| Crystal | Space group | Case | Functional | Formation energy from the elements [eV atom⁻¹] |
|---|---|---|---|---|
| Th₂CN₄ | No. 164 | - | r2SCAN+rVV10 | -1.5 |
| CdS₂O₇ | No. 5 | - | r²SCAN | -1.4 |
| ReCrLa₂O₈ | No. 2 | - | r²SCAN | -2.7 |
| AlFrHBr₃ | No. 14 | - | HSE06+D3 | -1.3 |
| K₂CsSb | No. 225 | - | HSEsol | -0.5 |
| NaEuPS4 | Ama2 | - | r²SCAN | -1.3 |
| SnPdBr₆ | No. 146 | - | rev-vdW-DF2 | -0.4 |
| Ta₂Hf₃Ca₂O₁₃ | No. 1 | - | r²SCAN | -3.5 |
| Cl₂·H₂O | No. 4 | - | r²SCAN | -0.6 |
| MnLi₂F₆ | No. 204 | - | r²SCAN | -2.8 |
| LuNaS₂ | No. 141 | - | r²SCAN | -2.1 |
| LuMnNi3Cu | R3m | - | r²SCAN | -0.3 |
| Rh₂CsP₂ | No. 139 | - | GGA-PBE | -0.8 |
| LiYMgPt | F-43m | - | r²SCAN | -0.7 |
| CoSeO₃·H₂O | No. 2 | - | r2SCAN+U | -1.1 |
| FeTiAs | No. 62 | treated as non-magnetic | r²SCAN | -0.6 |
| Hg₂P₂Se₅S | No. 9 | - | r2SCAN+rVV10 | -0.2 |
| Fe₂RbCl₂F₅ | No. 11 | - | r2SCAN+rVV10 | -2.3 |
| MnTi₂Si₂ | No. 71 | - | r²SCAN | -0.7 |
| GaIrV₄C₂ | No. 187 | - | r²SCAN | -0.6 |
| TiTeI | No. 11 | - | r2SCAN+rVV10 | -0.9 |
| Zr₂HfSe₄S₂ | No. 12 | - | r2SCAN+rVV10 | -1.6 |
| GdPt2Cd5 | Immm | - | r²SCAN | -0.5 |
| AlFeO₃ | No. 155 | - | r2SCAN+U | -2.5 |